BaO2Sn in P21/c, absolute temperature 300 K; r²SCAN; a-axis κph within one 100 nm crystallite 1.1 W/mK; intragrain lattice thermal conductivity along b for a grain size of 100 nm 1.1 W/mK; intragranular κ_lat along the c axis (grain size 100 nm) 1.2 W/mK
Ba4CoO8Ta in Cmmm; r2SCAN+U; energy above the convex hull 0.0 meV atom⁻¹; crystallographic density Dx 6.87 g/cc; SOC-corrected formation energy -2.890 eV per atom